We ran r²SCAN on r²SCAN+rVV10 geometries on the adsorbed product of the step BCl3 → BCl2* + Cl* on pristine platinum (111) substrate (adsorbate coverage of 0.94 per nm²) (remark: the program warned about the relaxation's electronic state; the product may have lower forms) and found that its work function with the adsorbate is 5.65 eV.

When the adsorbed product of the step MoF6 → MoF5* + F* on pristine copper (111) substrate (adsorbate coverage of 1.14 per nm²) is calculated with r²SCAN on r²SCAN+rVV10 geometries (remark: may be in another magnetic state; the product may have lower forms), the work function with the adsorbate is 5.66 eV.

We ran r²SCAN on r²SCAN+rVV10 geometries on the adsorbed product of the step InMe3 → InMe2* + Me* on pristine cobalt (0001) substrate (adsorbate coverage of 1.19 per nm²) (remark: the product may have lower forms) and found that its work function with the adsorbate is 4.45 eV.

We ran r²SCAN on r²SCAN+rVV10 geometries on the adsorbed product of the step Et* → CH2=CH2* + H* (earlier: Et is adsorbed alone) on pristine tantalum (110) substrate (adsorbate coverage of 0.81 per nm²) (remark: the product may have lower forms) and found that its work function with the adsorbate is 4.46 eV.

We ran r²SCAN on r²SCAN+rVV10 geometries on the adsorbed product of the step O2 → O* + O* (O2 dissociates at its O-O bond) on bare Al(111) (coverage 0.91 per nm²) (remark: the product may have lower forms) and found that its work function with the adsorbate is 4.02 eV.